Simulation summary

Cs3 Mn1 O4 (Imm2, no. 44) by r²SCAN+U -> average Bader charge of Cs 0.85 e, average Bader charge of Mn 1.94 e, average Bader charge of O -1.12 e
Mo1 N4 Rb2 W1 (I-4, no. 82) by DFT (r2SCAN) -> formation energy per atom -0.56 eV/atom
C12H19Cl3O3Si2 (P-1, no. 2) by r²SCAN+rVV10 -> hole mass m_h at 19° off the b-axis 6.0 m₀, hole effective mass at 23° from the a* axis 7.5 m₀
CmSi3N5 (P212121) by DFT (r2SCAN) -> calculated VBM–CBM gap 3.34 eV
Sr2Rh4PtSn3 (P-4m2), 119Sn Mössbauer spectrum by DFT (r2SCAN) -> ⟨δ⟩ relative to CaSnO3 or SnO2 1.76 mm/s
Ba1 H2 Ni1 Sb1 (P6_3/mmc, no. 194) by DFT (r2SCAN) -> shortest Ni–H bond length 1.54 Å, shortest Ni–Sb bond length 2.59 Å, shortest Ba–H bond length 2.75 Å
Pt8 W1 (I4/mmm, no. 139) by DFT (r2SCAN) -> first-neighbor distance r(Pt–Pt) 2.70 Å, shortest W–Pt bond length 2.73 Å
Cl8 Ir1 K1 Tl2 (P2/m, no. 10) by r²SCAN+rVV10 -> formation energy per atom -1.11 eV/atom